We ran r2SCAN+rVV10 on monoclinic LaTaO4(001) with a monoclinic La2Si2O7(011) overlayer, coincidence cell 2 and found that its work of separation per unit area is 1.87 J m⁻², its minimum interfacial distance is 2.11 Å and its interfacial dipole energy is -1.58 eV. We ran r2SCAN+rVV10 on tetragonal CuAlS2(101) with a HfO2(011) [Pbca] overlayer and found that its work of separation per unit area is 1.90 J m⁻², its minimum interfacial distance is 1.84 Å and its interfacial dipole energy is -2.19 eV. We ran HSE06 with spin-orbit coupling where it matters, averaged at 300 K, over all directions on Cd5S4Se (space group R3m, #160) and found that its average effective mass of holes with the HSE06 hybrid functional is 0.63 mₑ. When the tetragonal AlInAs2(100) [zincblende (110)]/monoclinic Cu2SiS3(010) heterointerface is calculated with r2SCAN+rVV10 with HSE06 band edges, the valence band offset (AlInAs2 relative to Cu2SiS3) is 0.188 eV and the conduction band offset (AlInAs2 relative to Cu2SiS3) is -0.920 eV.